Computed values

compound & space group & method & remark & result \\
\hline
HfTeSe$_2$S$_2$ & P-1, No. 2 & rev-vdW-DF2 & doubtful: it includes the strain energy of another functional's geometry & ΔE$_f$ -0.76 eV/atom \\
distrontium germanide & Fm-3m, No. 225 & HLE16 & - & hole effective mass (harmonic mean over directions) 0.811 mₑ \\
BaSr$_2$CoSi$_2$O$_8$ & P-3m1, No. 164 & PBEsol+U+SOC & - & hole effective mass (harmonic mean over directions) 3.008 mₑ; largest atomic spin magnetic moment 2.764 Bohr magnetons; magnitude of the largest atomic orbital magnetic moment 0.173 Bohr magnetons \\
Tl$_2$Ga$_3$P$_3$S$_3$ & Pm, No. 6 & HSE & - & average Ga-site bond length (4 nearest neighbors) 2.355 Å \\